Compound  Method  Remark  Calculated insulator gap [eV]
a-SiO$_{2}$ deposited on InAs  dielectric-dependent PBE0  a learned potential made the glass; this method failed its lab check  9.830
amorphous Ta0.6Al0.4O2.1 on GaN  dielectric-dependent PBE0  a learned potential made the glass  6.368
a-Ga$_{0.9}$Al$_{0.1}$O$_{1.09}$N$_{0.27}$ deposited on GaN  dielectric-dependent PBE0  a learned potential made the glass  4.055
a-Ta$_{0.9}$Si$_{0.1}$O$_{2.45}$ deposited on single-layer MoTe$_{2}$  dielectric-dependent PBE0  a learned potential made the glass; this method failed its lab check  5.788